Computed values

## Sr2CoGe2O7 (space group P-421m, No. 113), neutral antisite Co on the Sr sublattice, supercell size: 48 atoms
RS-DDH results
calculated maximum gap around the Fermi energy: 3.984 eV
calculated energy gap between occupied and unoccupied states: 3.984 eV
M_tot per cell: 15 Bohr magnetons
maximum site-projected spin moment: 2.647 Bohr magnetons